Within r2SCAN+D3(BJ), AlSbSiS in P3m1 (remark: doubtful) is found to have a reciprocal of the direction-averaged inverse hole effective mass of 0.222 m₀. PbB2GeO6 in R-3 was studied in optB88-vdW, where its V/N equals 11.2 A^3/atom. Within rVV10, Bi2S2Te in C2/m (-0.75% uniaxial strain along [100]) (remark: doubtful: it relaxed to a cell whose proportions differ from the given one's by over 8%) is found to have a frequency of the lowest Γ-point optical mode (negative values denote imaginary frequencies) of 42.69 cm⁻¹. Within r2SCAN, titanium carbide in P-6m2 is found to have a frequency of the lowest Γ-point optical mode (negative values denote imaginary frequencies) of 28.80 cm⁻¹.